IrMn5Ti6 (Immm, no. 71) was studied in DFT (r2SCAN), where its Ti–Mn nearest-neighbor distance equals 2.56 Å and its Ti–Ir nearest-neighbor distance equals 2.64 Å.
Y2Ru3Ge5 (Ibam) was studied in DFT (r2SCAN), where its Ru–Ge nearest-neighbor distance equals 2.40 Å and its Y–Ge nearest-neighbor distance equals 2.97 Å.
CdMgBaCl6 (P-31c, no. 163) was studied in r2SCAN+rVV10, where its Mg–Cl nearest-neighbor distance equals 2.51 Å, its Cd–Cl nearest-neighbor distance equals 2.62 Å and its Ba–Cl nearest-neighbor distance equals 3.07 Å.
Within r2SCAN+rVV10, HgLi2SiTe4 (I-42m, no. 121) is found to have a Si–Te nearest-neighbor distance of 2.52 Å, a Li–Te nearest-neighbor distance of 2.70 Å and a Hg–Te nearest-neighbor distance of 2.86 Å.
Within DFT (r2SCAN), Zn5Rh6P (Immm, no. 71) is found to have a Rh–P nearest-neighbor distance of 2.42 Å and a Rh–Zn nearest-neighbor distance of 2.52 Å.
Within DFT (r2SCAN), Ca5MgIn6 (Immm) is found to have a Mg–In nearest-neighbor distance of 3.05 Å and a Ca–In nearest-neighbor distance of 3.21 Å.
K2U2TiSe6 (C2/m) was studied in r2SCAN+rVV10, where its Ti–Se nearest-neighbor distance equals 2.69 Å, its U–Se nearest-neighbor distance equals 2.86 Å and its K–Se nearest-neighbor distance equals 3.26 Å.
Within r2SCAN+rVV10, C10H12Br6N4O (Fdd2, no. 43) is found to have a H–O nearest-neighbor distance of 0.99 Å, a H–N nearest-neighbor distance of 1.03 Å, a C–H nearest-neighbor distance of 1.08 Å, a C–N nearest-neighbor distance of 1.32 Å, a C–C nearest-neighbor distance of 1.39 Å and a C–Br nearest-neighbor distance of 1.90 Å.
InRhLu (Pnma, no. 62) was studied in DFT (r2SCAN), where its Rh–In nearest-neighbor distance equals 2.70 Å and its Lu–Rh nearest-neighbor distance equals 2.88 Å.
NiYF5 (C2/c, no. 15) was studied in r2SCAN+U, where its Ni–F nearest-neighbor distance equals 1.96 Å and its Y–F nearest-neighbor distance equals 2.13 Å.
Ni2CeSi2 (I4/mmm, no. 139) was studied in DFT (r2SCAN), where its Ni–Si nearest-neighbor distance equals 2.31 Å and its Ce–Si nearest-neighbor distance equals 3.10 Å.
Within DFT (r2SCAN), Sr8Mg (I4/mmm) is found to have a Sr–Mg nearest-neighbor distance of 3.84 Å and a Sr–Sr nearest-neighbor distance of 4.04 Å.
Within r2SCAN+rVV10, C9H13N3O (P-1, no. 2) is found to have a H–N nearest-neighbor distance of 1.01 Å, a C–H nearest-neighbor distance of 1.08 Å, a C–O nearest-neighbor distance of 1.25 Å, a C–N nearest-neighbor distance of 1.33 Å and a C–C nearest-neighbor distance of 1.38 Å.
ZrNbAs (Pnma) was studied in DFT (r2SCAN), where its Nb–As nearest-neighbor distance equals 2.63 Å and its Zr–As nearest-neighbor distance equals 2.78 Å.
LiIrGe (P4/nmm) was studied in DFT (r2SCAN), where its Ir–Ge nearest-neighbor distance equals 2.47 Å and its Li–Ge nearest-neighbor distance equals 2.75 Å.
Cu4ScY5 (P4/mmm, no. 123) was studied in DFT (r2SCAN), where its Y–Cu nearest-neighbor distance equals 2.97 Å and its Sc–Sc nearest-neighbor distance equals 3.46 Å.
Na3BiMg2O6 (C2/m) was studied in DFT (r2SCAN), where its Bi–O nearest-neighbor distance equals 2.12 Å, its Mg–O nearest-neighbor distance equals 2.14 Å and its Na–O nearest-neighbor distance equals 2.38 Å.
Within DFT (r2SCAN), trirutile copper(II) tantalate is found to have a Ta–O nearest-neighbor distance of 1.97 Å and a Cu–O nearest-neighbor distance of 2.07 Å.
Within r2SCAN+rVV10, Cs3TiTe3 (C2/m) is found to have a Ti–Te nearest-neighbor distance of 2.65 Å and a Cs–Te nearest-neighbor distance of 3.69 Å.
Hf2AlSi2 (Immm) was studied in DFT (r2SCAN), where its Si–Si nearest-neighbor distance equals 2.37 Å, its Al–Si nearest-neighbor distance equals 2.50 Å and its Hf–Si nearest-neighbor distance equals 2.77 Å.
Within DFT (r2SCAN), Sr4Ir2In3 (C2/m) is found to have an Ir–In nearest-neighbor distance of 2.76 Å and a Sr–Ir nearest-neighbor distance of 3.02 Å.
Ru3Ir5 (I-4m2) was studied in DFT (r2SCAN), where its Ru–Ir nearest-neighbor distance equals 2.68 Å, its Ru–Ru nearest-neighbor distance equals 2.68 Å and its Ir–Ir nearest-neighbor distance equals 2.69 Å.
Within DFT (r2SCAN), Ga2Fe2Sc2C (C2/m, no. 12) is found to have a Fe–C nearest-neighbor distance of 1.86 Å, a Sc–C nearest-neighbor distance of 2.32 Å and a Fe–Ga nearest-neighbor distance of 2.44 Å.
C18H18N8NiO2 (P-1, no. 2) was studied in r2SCAN+rVV10, where its O–H nearest-neighbor distance equals 0.99 Å, its C–H nearest-neighbor distance equals 1.08 Å, its C–N nearest-neighbor distance equals 1.17 Å and its Ni–N nearest-neighbor distance equals 2.05 Å.
GaRu3V2 (P4/mmm, no. 123) was studied in DFT (r2SCAN), where its V–Ru nearest-neighbor distance equals 2.55 Å and its Ru–Ga nearest-neighbor distance equals 2.62 Å.
SnV5P6O24 (P1, no. 1) was studied in r2SCAN+U, where its P–O nearest-neighbor distance equals 1.49 Å, its V–O nearest-neighbor distance equals 1.92 Å and its Sn–O nearest-neighbor distance equals 1.98 Å.
ZnMg14Sc (P4/mmm, no. 123) was studied in DFT (r2SCAN), where its Mg–Zn nearest-neighbor distance equals 2.94 Å, its Mg–Mg nearest-neighbor distance equals 3.02 Å and its Sc–Mg nearest-neighbor distance equals 3.10 Å.
Within DFT (r2SCAN), SnInCoLa4 (Cmcm, no. 63) is found to have a La–Co nearest-neighbor distance of 2.53 Å, a La–Sn nearest-neighbor distance of 3.23 Å and a La–In nearest-neighbor distance of 3.25 Å.
Within DFT (r2SCAN), AlBa2Te3O12 (R-3m, no. 166) is found to have an Al–O nearest-neighbor distance of 1.89 Å, a Te–O nearest-neighbor distance of 1.89 Å and a Ba–O nearest-neighbor distance of 2.89 Å.
CsAg2Sc3Se6 (C2/m) was studied in r2SCAN+rVV10, where its Ag–Se nearest-neighbor distance equals 2.58 Å, its Sc–Se nearest-neighbor distance equals 2.66 Å and its Cs–Se nearest-neighbor distance equals 3.73 Å.
Within DFT (r2SCAN), Ni5Pr (P6/mmm, no. 191) is found to have a Ni–Ni nearest-neighbor distance of 2.43 Å and a Pr–Ni nearest-neighbor distance of 2.85 Å.
Hf2ZrIrAu2Al3 (Amm2) was studied in DFT (r2SCAN), where its Au–Al nearest-neighbor distance equals 2.60 Å, its Ir–Al nearest-neighbor distance equals 2.60 Å, its Hf–Ir nearest-neighbor distance equals 2.73 Å and its Zr–Ir nearest-neighbor distance equals 2.78 Å.